Calculated properties

Formula; Case; Method; Remark; Log10 of the Eyring rate per bond in s⁻¹ (80 °C, in pure water); Log10 of the Eyring rate per bond in s⁻¹ (160 °C, in pure water)
the aqueous cleavage of the Al-N bond of Al(NH2)2(NH3)-NHAl(NH2)2(NH3) (a cluster model of AlN) by water; 3 further explicit waters, in pure water, hydrolysis; PBE0-D3(BJ)/SMD//B3LYP-D4; "this method missed its lab check; the change with temperature is unreliable; the metal has fewer neighbors than in many solids, so may react far more easily than its film; the metal may hold too few waters; ωB97M-V's barriers on metals are below measured ones; forms with a further bridge, which can be much lower, were left out"; 8.1; 9.0